First-principles data

CH3CCC(CH3)O on the Al/Ni-terminated (110) surface of NiAl | detailed balance with unit sticking on r2SCAN+rVV10//rev-vdW-DF2 (remark: the same calculation in rev-vdW-DF2 missed its lab check on binding energies) | log10 of the desorption rate constant in s⁻¹ (200 °C): -11.6 | log10 of the desorption rate constant in s⁻¹ (300 °C): -6.1 | log10 of the desorption rate constant in s⁻¹ (400 °C): -2.3
Os_Mo defect in a free-standing 2H-MoTe2 monolayer | HSE06 (remark: such sites, shapes and spins missed their lab check) | net spin moment (charge +2): 0.0 μB | distance from the Os atom to its nearest neighbour, Te (charge +2): 2.67 Å | Bader charge of the Os atom (charge +2): -0.34 e | net spin moment (charge +1): 1 μB | distance from the Os atom to its nearest neighbour, Te (charge +1): 2.61 Å | Bader charge of the Os atom (charge +1): -0.31 e
bare Mo(110), inhibitor layer of butylphosphonic acid (bound by BuPO3H2 → PC4H10O3* + ½ H2), 1.54 nm² cell, 0.7 molecules per nm² | r2SCAN+rVV10 | work function: 4.01 eV
wurtzite Al0.67Sc0.33N with P on 8.33% of the anion sites, stress-free, one quasi-random Al32Sc16P4N44 cell | r2SCAN+rVV10 | volume per cation site: 24.26 Å³ | c/a ratio: 1.535 | mean internal parameter u: 0.3949
c-BN, H_N, +1 charge state with 1 unpaired e⁻ | PBEsol (remark: from a small supercell, whose images affect the defect strongly) | on-site force constant of H (softest direction): 3.5 eV/Å² | on-site force constant of H (intermediate direction): 3.8 eV/Å² | on-site force constant of H (stiffest direction): 14.8 eV/Å²
hydroxylated wurtzite ZnO(0001), with 5.6 bridging OH per nm², surface Zn atom (bonded to 3 O, and to Br of the adsorbate; 1.4 Å below the adsorbate-free surface's top heavy atom; one of 2 alike) beside reacted HBr (split into Br (on Zn) and H (on O)), coverage 0.92 per nm² | PBEsol ΔSCF on r2SCAN+rVV10 geometries (remark: its lab check passed, but had no case like this; the slab has an unscreened polarization field; the slab's own field lowers the top's lines by roughly 0.2 eV against the substrate's; other products may be lower) | core-level Zn 2p3/2 binding-energy shift (relative to the substrate's own line): 0.43 eV
α-GaN, Ir_Ga, charge state +2, free-carrier scattering neglected, defect concentration 1 × 10²⁰ cm⁻³ | r2SCAN + T-matrix and Boltzmann transport (remark: this method missed its lab check on dopants that give free carriers; the defect's scattering is probably a little low) | mean phonon-defect scattering rate (1 THz): 0.23 ns⁻¹ | mean phonon-defect scattering rate (1.5 THz): 1.9 ns⁻¹ | mean phonon-defect scattering rate (2 THz): 16 ns⁻¹ | mean phonon-defect scattering rate (3 THz): 180 ns⁻¹ | mean phonon-defect scattering rate (4 THz): 48 ns⁻¹ | mean phonon-defect scattering rate (6 THz): 62 ns⁻¹
amorphous In-Ga-Zn-O (In:Ga:Zn = 3:2:1), In atom (bonded to 5 O; 3.49 Å from the defect) at interstitial H (charge +1; as a hydroxyl; nearest metals Ga at 2.4 Å, Ga at 2.7 Å, In at 2.8 Å, Ga at 3.1 Å and Ga at 3.4 Å) | r2SCAN (remark: not checked against measurements; a learned potential made the glass; without the cell's charged background, about 0.2 eV higher per unit of positive charge; with the core hole its sign may differ) | initial-state In 1s binding-energy shift (relative to its element's mean in the defect-free film): 0.51 eV | initial-state In 1s binding-energy shift (relative to the same atom without the defect): -0.01 eV
amorphous InGaZnO4 cooled from the melt at 270 K/ps, Ga atom (bonded to 4 O; 3.61 Å from the defect) at interstitial H (charge -1; as H on metal; nearest metals Ga at 1.7 Å, In at 2.3 Å, Ga at 2.5 Å, Ga at 2.6 Å and Zn at 3.1 Å) | HSE06 on r2SCAN geometries (remark: such values missed their lab check; a learned potential made the glass; usually not the lowest form at this charge) | quadrupole coupling C_Q of ⁷¹Ga: 10.8 MHz
hydroxylated (-111) surface of monoclinic HfO2 with 2.3 terminal and 2.3 bridging OH groups per nm², C atom (in C8H21HfN2O; bonded to 3 H and C; one of 4 alike) of the adsorbed product of the step O-Hf(NEt2)3* + H2O → O-Hf(NEt2)2(OH)* + HNEt2 (earlier: Hf(NEt2)4 binds at O-H and loses NEt2 as HNEt2), coverage 0.76 × 10¹⁴ cm⁻² | r2SCAN on r2SCAN+rVV10 geometries (remark: the product may have lower forms) | Bader charge of C (ground state): 0.09 e | Bader charge of C (with the core hole, counting its charge): -1.08 e | adsorbate's gain of Bader electrons with the core hole (which overstates the charge transfer): 0.11 | range of the initial-state C 1s shifts over the like atoms (highest less lowest): 0.21 eV
amorphous Al2O3 with 7.2×10¹⁴ OH/cm², bis(tert-butylimido)bis(dimethylamido)molybdenum adsorbed on a full inhibitor layer of acetylacetone (enol) (bound by Hacac + OH* → C5H7O2* + H2O; 3.6 per nm²), less one molecule per cell,, 1.11 nm² surface unit cell, gas-phase pressure of 10 Pa | transition-state theory on optB88-vdW//r2SCAN+rVV10 (remark: not checked against measurements; crowded by its periodic images; one patch of a glass that a learned potential made; the slab has a lower form; with estimated vibrations) | log10 of the equilibrium fractional coverage by the intact molecule, ignoring reactions (250 °C): -2.6
interstitial F in amorphous In-Zn oxide (In:Zn = 1:5), at a site where it rests at charge -1 as a fluoride ion, with F bonded to Zn at 2.06 Å, Zn at 2.07 Å, Zn at 2.08 Å, Fermi level at the conduction band minimum, against ½F2 | DD-PBE0 (remark: a learned potential made the glass; not checked against measurements; one site in one model) | formation energy (charge -1): -3.63 eV